| compound | system | method | remark | overall barrier including desorption (largest rise from any state to a later one) [eV] |
|---|---|---|---|---|
| amorphous InGaZnO$_4$ at zero adsorbate coverage | etch step *In + *OH + HBr(g) → *In-Br + H2O(g) (HBr turning OH into H2O, with its Br going to In; once the site has reacted with 1 HBr), periodic surface cell, 1.16 nm² in area | ωB97M-V//r2SCAN+rVV10 | not checked against measurements; a higher saddle may lie on the way; one patch of a glass that a learned potential made; other bonds change too; the path doesn't form the gaseous product; the reference surface relaxed to a lower form | 1.38 |